First-principles data

Formula	Symmetry	System	Theory	EA [eV]	experimental value
MgZnO2	P3m1, #156	(11-20)-oriented surface, d_slab = 4.9 Å	WC	3.1	-
zinc-blende SiGe	-	(110)-oriented surface, 21.8 Å thick hydrogen-passivated film	PBE	3.6	-
Cu2GaAlO4	P-3m1, #164	(11-20)-oriented surface, d_slab = 5.8 Å	PBEsol	3.8	-
Sc3InN4	I4/mmm	(100) surface, 6.8 Å film	AM05	2.4	-
rutile-type SiO2	-	(001)-oriented surface, d_slab = 8.0 Å	HSE06@PBE	3.6	SiO2 (amorphous): electron affinity 0.9 eV (300 K, approximate)
Cd2PCl	P3m1, #156	(11-20)-oriented surface, d_slab = 8.6 Å	PBE	4.2	-
In2SeS	Pmn2_1, #31	(100)-oriented surface, d_slab = 6.0 Å	RPBE	4.5	-
Al2PCl	Pmn2_1, #31	two-dimensional structure, 1 monolayer	RPBE+D3	5.3	-